Within r2SCAN+rVV10, (111)-oriented polar orthorhombic HfO2 (space group Pca2_1) between short-circuited nitrogen-terminated MoN(0001) electrodes (6 cation planes thick, NiAs-type MoN strained to fit the film, abrupt single-domain model, polarization counted from cubic fluorite, at the interface that the polarization points away from) (remark: not checked against measurements; the electrode is strained by up to 5.9%; an electrode reconstructed) is found to have an areal density of contacts from the film's Hf to the electrode's Mo of 6.7 per nm², a shortest length of contacts from the film's Hf to the electrode's Mo of 3.62 Å and a mean length of contacts from the film's Hf to the electrode's Mo of 3.79 Å.